At the r2SCAN+rVV10 level, a regular Si-O bond near the interface of SiO2 on the polar faces of 4H-SiC (model 3) (0.2 Å into the amorphous SiO2 from interface 1, the Si face, (0001), of 4H-SiC against SiO2, total charge 0, reaction: Si-O + HF → Si-F + H-O) (remark: one path at one site in one model; not checked against measurements) shows a relative energy of the initial state (zero: separated neutral site and HF gas molecule) of -0.36 eV, an energy at the top of the minimum-energy path relative to the unreacted neutral site and isolated HF of 0.37 eV and an EFS relative to neutral site + HF(g) of -1.19 eV.